| formula | symmetry | theory | remark | energy of mixing from ZrSnSe4 and HfSnSe4 in the I-4 structure [meV/atom] |
|---|---|---|---|---|
| HfZrSn2Se8 | #5 | DFT (PBE) | doubtful: it includes the strain energy of another functional's geometry | 0.045 |